DFT results

With DFT (PBE), we obtain for Ti4Si2PbGe (space group Pmmm, no. 47) (SL with (m, n) = (2, 2)) (remark: doubtful: the cells may differ in a second way, such as a distortion that only some of them made, so their differences needn't come from the stated change) an average distance from Pb to its 12 nearest neighbors of 3.108 Å.